lithium magnesium indium sulfide LiMg2InS4 (I-4, #82); r²SCAN+rVV10; net spin moment 0.00 Bohr magnetons per atom
silver iron chromium fluoride AgFeCrF7 (Cc, #9); r²SCAN+U; net spin moment 0.00 Bohr magnetons per atom
intermetallic RbLiMg2Bi2 (P4/nmm, #129); HSEsol; net spin moment 0.00 Bohr magnetons per atom
indium chromium sulfide InCr3S6 (R3, #146); DFT-r2SCAN; net spin moment 0.90 Bohr magnetons per atom
intermetallic IrBe (Pm-3m, #221); DFT-r2SCAN; net spin moment 0.00 Bohr magnetons per atom
silver chromium fluoride Ag2CrF6 (C2, #5); r²SCAN+U (remark: the magnetic order is undecided); net spin moment 0.22 Bohr magnetons per atom
KMn2ScS4 (P-3m1); DFT-r2SCAN; net spin moment 0.00 Bohr magnetons per atom
sodium lithium gallium arsenide Na2LiGaAs2 (Cmce, #64); DFT-r2SCAN; net spin moment 0.00 Bohr magnetons per atom
cryolite-type Na3YCl6; DFT-r2SCAN; net spin moment 0.00 Bohr magnetons per atom
lithium tin selenide Li2SnSe3 (Cc, #9); DFT-r2SCAN; net spin moment 0.00 Bohr magnetons per atom
barium fluoride BaF2 (P6222, #180); DFT-PBE; net spin moment 0.00 Bohr magnetons per atom
PbSO3 (R3m, #160); r²SCAN+rVV10; net spin moment 0.00 Bohr magnetons per atom
tantalum vanadium oxide TaVO5 (P4/nmm, #129); DFT-r2SCAN; net spin moment 0.00 Bohr magnetons per atom
FeOBr (P21/c, #14); r²SCAN+rVV10; net spin moment 0.00 Bohr magnetons per atom
intermetallic Th3CoNi2Ga3 (P-62m, #189); DFT-r2SCAN; net spin moment 0.00 Bohr magnetons per atom
Tl2ScInSe4 (I-42m); r²SCAN+rVV10; net spin moment 0.00 Bohr magnetons per atom